When Sc5RbTe4Se4 [Cm, monoclinic] is calculated with PBEsol, the hole effective mass (harmonic mean over directions) is 0.243 mₑ and the E_mix (ref. RbSc5Te8 and RbSc5Se8, both C2/m) is 11.66 meV atom⁻¹. We ran PBEsol on Ba2CaB2Se5S [P1] and found that its hole effective mass (harmonic mean over directions) is 0.591 mₑ and its E_mix (ref. Ba2CaB2S6 and Ba2CaB2Se6, both C2/m) is 1.324 meV atom⁻¹. We ran GLLB-SC on Cd4Mg2S4TeSe [Cm, monoclinic] and found that its hole effective mass (harmonic mean over directions) is 0.523 mₑ. We ran PBEsol on NiRb2Cl5 [I4mm, tetragonal] and found that its hole effective mass (harmonic mean over directions) is 1.835 mₑ, its arithmetic mean of the Voigt and Reuss shear moduli is 6.71 GPa, its E_VRH is 17.29 GPa, its elastic stiffness constant C11 is 21.15 GPa, its elastic stiffness constant C12 is 8.70 GPa and its elastic stiffness constant C13 is 10.69 GPa. We ran r2SCAN+D3(BJ) on Ga3SeS2 [Cm] and found that its hole effective mass (harmonic mean over directions) is 0.419 mₑ. When InSc2N3 [I4/mmm, tetragonal] is calculated with LDA (VWN) (remark: doubtful), the hole effective mass (harmonic mean over directions) is 0.362 mₑ. We ran TASK on Al2CaBa2P4 [C2/m, monoclinic] and found that its hole effective mass (harmonic mean over directions) is 0.820 mₑ. We ran LDA on MgGePAs [I212121, orthorhombic] and found that its hole effective mass (harmonic mean over directions) is 0.200 mₑ. We ran LAK on ordered Al0.5Ga0.5SI [Pc, monoclinic] and found that its hole effective mass (harmonic mean over directions) is 0.801 mₑ. We ran HLE17 on an isolated sheet of C3NH5Br [P-1, triclinic] (1L) and found that its hole effective mass (harmonic mean over directions) is 4.305 mₑ. We ran r2SCAN+D3(BJ)+SOC on BaScCuSe3 [P21/m] and found that its hole effective mass (harmonic mean over directions) is 0.704 mₑ. When ordered Mg0.5Cd0.25Hg0.25Se0.25Te0.75 [Pm, monoclinic] is calculated with BLYP+D3, the hole effective mass (harmonic mean over directions) is 0.344 mₑ and the E_mix (ref. Mg2Cd2SeTe3 and Mg2Hg2SeTe3, both Pm) is 0.822 meV atom⁻¹. When ordered Ta1.5Nb0.5SnO6 [P1, triclinic] is calculated with PBEsol, the hole effective mass (harmonic mean over directions) is 1.027 mₑ, the frequency of the highest optical mode at Γ in the computed cell is 897.2 cm^-1 and the E_mix (ref. Ta2SnO6 and Nb2SnO6, both C2/c) is 0.001 meV atom⁻¹. When Ti2SrBa2O7 [Cmmm, orthorhombic] is calculated with r2SCAN (remark: doubtful), the hole effective mass (harmonic mean over directions) is 1.386 mₑ. We ran r2SCAN+rVV10 on an isolated sheet of CoI3 [C2/m, monoclinic] (number of layers: 2) and found that its hole effective mass (harmonic mean over directions) is 0.696 mₑ. When Hf4ZrTiN4O6 [Cm] is calculated with r2SCAN, the hole effective mass (harmonic mean over directions) is 1.051 mₑ and the E_mix (ref. Hf2TiN2O3 and Hf2ZrN2O3, both Amm2) is 4.026 meV atom⁻¹. When SnZnAg2S4 [Pmc21, orthorhombic] is calculated with r2SCAN, the hole effective mass (harmonic mean over directions) is 0.487 mₑ. We ran r2SCAN on Cu2ZnSiTe4 [P1] and found that its hole effective mass (harmonic mean over directions) is 0.214 mₑ. When CdHg3Ge2Te8 [C2] is calculated with HSE06, the hole effective mass (harmonic mean over directions) is 0.230 mₑ and the E_mix (ref. Hg2GeTe4 and Cd2GeTe4, both I-42m) is 0.503 meV atom⁻¹. We ran r2SCAN+D3(BJ) on Al3In3SeSTe4 [Cm, monoclinic] and found that its hole effective mass (harmonic mean over directions) is 0.676 mₑ and its E_mix (ref. In3Al3S2Te4 and In3Al3Se2Te4, both Cm) is 0.650 meV atom⁻¹. We ran r2SCAN on Zr3Mn3Ir3Si2Ge [Imm2] and found that its hole effective mass (harmonic mean over directions) is 0.365 mₑ and its E_mix (ref. ZrMnIrGe and ZrMnIrSi, both F-43m) is -0.597 meV atom⁻¹. When Ga2AlP2Sb [Imm2] is calculated with r2SCAN+SOC, the hole effective mass (harmonic mean over directions) is 0.209 mₑ. We ran PBEsol on Ni2YLaO5 [Pm, monoclinic] (remark: doubtful) and found that its hole effective mass (harmonic mean over directions) is 7.333 mₑ. When an isolated sheet of Mn2PbBr6 [C2/m, monoclinic] (number of layers: 2) is calculated with r2SCAN+D3(BJ) (remark: doubtful), the hole effective mass (harmonic mean over directions) is 0.870 mₑ.